r²SCAN predicts that Fr2NaGaCl6 in Fm-3m has a static dielectric constant of 7.6. GGA-PBEsol gives AlCsC2S3O3 in P1 a static dielectric constant of 8.5.